At the PBEsol level, AgCuBeGeSe4 (I-4) shows a lowest optical phonon at the zone centre (negative if imaginary) of 51.06 cm⁻¹. At the RPA@r2SCAN level, Sc3N2S (Immm) shows a formation energy of -1.96 eV/atom. At the HSE06 level, GaSbO4 (F-43m) shows a lowest optical phonon at the zone centre (negative if imaginary) of -124.5 cm⁻¹. According to evGW0@r2SCAN, GaBa2O3Cl (P4/nmm) has a calculated band gap of 3.65 eV. At the HSE06+D3(BJ) level, OsOI2 (Immm) shows a calculated band gap of 0.00 eV. According to MS2, CdSb2 (I4122) (-1.5% biaxial strain in the (110) plane) (remark: doubtful: the gap is so narrow that the bands may be crossed or inverted) has a calculated smallest direct gap of 0.272 eV. At the r2SCAN level, Be2SrN2 (I4/mcm) shows a shear modulus (Hill average) of 76.07 GPa, a Young's modulus (Hill average) of 186.3 GPa, an elastic constant C11 of 284.6 GPa, an elastic constant C12 of 159.7 GPa and an elastic constant C13 of 29.77 GPa. When C (Fd-3m) is measured, the band gap is 5.5 eV (diamond, 298 K). According to HSE06, C (Fd-3m) has a calculated band gap of 5.38 eV.